Simulation summary

* hexagonal intermetallic MgLaCu in P-62m, #189, (10-10) surface, 13.2-Å-thick slab: r²SCAN mean density of states in a window of roughly ±0.2 eV centred on EF 0.986 states/eV per atom
* trigonal strontium iron oxide (SrFe2O6) in P-31m, #162: r²SCAN+rVV10 reciprocal of the direction-averaged inverse hole effective mass 1.457 m_0, largest local spin magnetic moment μ_spin 2.471 μB
* triclinic indium gallium aluminum arsenide (InGa3Al2As6) in P1, #1: GGA-PBEsol calculated largest gap near EF 0.741 eV, calculated HOMO-LUMO energy gap ΔEHL 0.741 eV
* trigonal intermetallic CaMgCu in P31m, #157, neutral magnesium vacancy, simulation box of 27 atoms: GGA-PBEsol mean density of states in a window of roughly ±0.4 eV centred on EF 0.593 states/eV per atom